First-principles data

Mn2Pd3Pt (Cmmm) / DFT (r2SCAN) / interband contribution to ε2 at 0.5 eV: 53 / interband contribution to ε2 at 0.75 eV: 35 / interband contribution to ε2 at 1 eV: 38 / interband contribution to ε2 at 1.25 eV: 30 / interband contribution to ε2 at 1.5 eV: 27 / interband contribution to ε2 at 2 eV: 27
Mg3Pd4Al2 (P-3m1) / DFT (r2SCAN) / interband contribution to ε2 at 0.5 eV: 49 / interband contribution to ε2 at 0.75 eV: 23 / interband contribution to ε2 at 1 eV: 9.5 / interband contribution to ε2 at 1.25 eV: 5.7 / interband contribution to ε2 at 1.5 eV: 4.1 / interband contribution to ε2 at 2 eV: 4.4
EuPt4B (P6/mmm) / DFT (r2SCAN) / interband contribution to ε2 at 0.5 eV: 63 / interband contribution to ε2 at 0.75 eV: 42 / interband contribution to ε2 at 1 eV: 38 / interband contribution to ε2 at 1.25 eV: 37 / interband contribution to ε2 at 1.5 eV: 29 / interband contribution to ε2 at 2 eV: 21
La2PdPt4Sb3 (P-4m2) / DFT (r2SCAN) / interband contribution to ε2 at 0.5 eV: 54 / interband contribution to ε2 at 0.75 eV: 31 / interband contribution to ε2 at 1 eV: 21 / interband contribution to ε2 at 1.25 eV: 18 / interband contribution to ε2 at 1.5 eV: 19 / interband contribution to ε2 at 2 eV: 17
CoRh4ZnGa2 (P4/mmm) / DFT (r2SCAN) / interband contribution to ε2 at 0.5 eV: 22 / interband contribution to ε2 at 0.75 eV: 28 / interband contribution to ε2 at 1 eV: 31 / interband contribution to ε2 at 1.25 eV: 28 / interband contribution to ε2 at 1.5 eV: 27 / interband contribution to ε2 at 2 eV: 25
CaTaNb2O8 (Cmmm) / DFT (r2SCAN) / interband contribution to ε2 at 3 eV: 0.03 / interband contribution to ε2 at 5 eV: 6.3
GdRh (Pm-3m) / DFT (r2SCAN) / interband contribution to ε2 at 0.5 eV: 93 / interband contribution to ε2 at 0.75 eV: 59 / interband contribution to ε2 at 1 eV: 35 / interband contribution to ε2 at 1.25 eV: 25 / interband contribution to ε2 at 1.5 eV: 19 / interband contribution to ε2 at 2 eV: 11
PdPtAu4 (Amm2) / DFT (r2SCAN) / interband contribution to ε2 at 3 eV: 11 / interband contribution to ε2 at 5 eV: 5.2
Nb2Ni2Ru (P4/mbm) / DFT (r2SCAN) / interband contribution to ε2 at 3 eV: 30 / interband contribution to ε2 at 5 eV: 11
LaMg6Ga2 (P4/mmm) / DFT (r2SCAN) / interband contribution to ε2 at 0.5 eV: 61 / interband contribution to ε2 at 0.75 eV: 40 / interband contribution to ε2 at 1 eV: 51 / interband contribution to ε2 at 1.25 eV: 48 / interband contribution to ε2 at 1.5 eV: 39 / interband contribution to ε2 at 2 eV: 26
MgHfPd3 (Cm) / DFT (r2SCAN) / interband contribution to ε2 at 3 eV: 14 / interband contribution to ε2 at 5 eV: 10
Nb4InC2As (P-6m2) / DFT (r2SCAN) / interband contribution to ε2 at 3 eV: 17 / interband contribution to ε2 at 5 eV: 11